Simulation summary

Hg2STe [P-4m2], +1.5% uniaxial strain along [001] by PBE+D4+SOC => volume 30.2 Å^3/atom
GeHf5N8 [Pm, #6] by SevenNet-0 (machine-learned potential) => volume 15.3 Å^3/atom